r2SCAN+rVV10 with HSE06 band edges predicts that NdSe(100)/Ag2ZnSnS4(001) (remark: this method failed a lab check: a barrier's change between two metals on one substrate; 4f levels left out) has an n-type barrier height of 0.16 eV and a p-type barrier height of 1.16 eV.
r2SCAN with HSE06 band edges gives the ScAs/Si(001) interface (remark: this method failed its lab check) an n-type barrier height of 0.19 eV and a p-type barrier height of 0.93 eV.
r2SCAN+rVV10 with HSE06 band edges gives RuAl(111)/SnS2(0001) (remark: this method failed a lab check: a barrier's change between two metals on one substrate) an n-type barrier height of 0.14 eV and a p-type barrier height of 2.14 eV.
r2SCAN+rVV10 with HSE06 band edges gives Pm-3n Nb3Au(100) on C2221 Y3TaO7(010) (remark: this method failed a lab check: a barrier's change between two metals on one substrate) an n-type barrier height of 0.88 eV and a p-type barrier height of 4.18 eV.
r2SCAN with HSE06 band edges gives PtPb4 on Cd2SeTe(001) (remark: this method failed its lab check) an n-type barrier height of 0.07 eV and a p-type barrier height of 1.02 eV.
r2SCAN+rVV10 with HSE06 band edges gives Fd-3m YIr2(100) on I-4 ZnAl2Se4(100) (remark: this method failed a lab check: a barrier's change between two metals on one substrate) an n-type barrier height of 1.16 eV and a p-type barrier height of 2.07 eV.
r2SCAN+rVV10 with HSE06 band edges gives P-421c Pd4Se(100) on F-43m ZnS(110) (remark: this method failed a lab check: a barrier's change between two metals on one substrate) an n-type barrier height of 1.69 eV and a p-type barrier height of 1.71 eV.
r2SCAN+rVV10 with HSE06 band edges gives Pm-3m Ba3SnO(111) on P63/mmc InSe(0001) (remark: this method failed a lab check: a barrier's change between two metals on one substrate) an n-type barrier height of 0.18 eV and a p-type barrier height of 0.94 eV.
r2SCAN with HSE06 band edges gives the Cd/AlP(110) interface (remark: this method failed a lab check: a barrier's change between two contacts on one III–V crystal; this method failed a lab check: a barrier's change between two nitrides or other such compounds on Si or Ge) an n-type barrier height of 0.84 eV and a p-type barrier height of 1.42 eV.
r2SCAN+rVV10 with HSE06 band edges gives TaO2(110)/MgS(100) (remark: this method failed a lab check: a barrier's change between two metals on one substrate) an n-type barrier height of 1.16 eV and a p-type barrier height of 2.67 eV.
r2SCAN+rVV10 with HSE06 band edges predicts that P-3m1 Sc2C(01-11) on I-42m Cu2HgGeS4(110) (remark: this method failed a lab check: a barrier's change between two metals on one substrate) has an n-type barrier height of 0.17 eV and a p-type barrier height of 0.92 eV.
r2SCAN+rVV10 with HSE06 band edges gives the Nb2O5(111)–Pb(111) interface an n-type barrier height of 0.51 eV.
r2SCAN+rVV10 with HSE06 band edges predicts that 1L-ZrS2 in contact with Ru(0001) (remark: the sheet didn't stay whole; this method failed a lab check: a barrier's change between two contacts, against spectra) has an n-type barrier height of 0.749 eV and a p-type barrier height of 1.237 eV.
r2SCAN+rVV10 with HSE06 band edges predicts that YPd3(110)/ZrOS(110) (remark: this method failed a lab check: a barrier's change between two metals on one substrate) has an n-type barrier height of 1.00 eV and a p-type barrier height of 2.48 eV.
r2SCAN+rVV10 with HSE06 band edges predicts that V2AlC(0001)/InSe(0001) (P63/mmc) (remark: this method failed a lab check: a barrier's change between two metals on one substrate) has an n-type barrier height of 0.46 eV and a p-type barrier height of 0.66 eV.
r2SCAN+rVV10 with HSE06 band edges predicts that monolayer HfS2 on Ru(11-20) (remark: the sheet didn't stay whole; this method failed a lab check: a barrier's change between two contacts, against spectra) has an n-type barrier height of 0.588 eV and a p-type barrier height of 1.465 eV.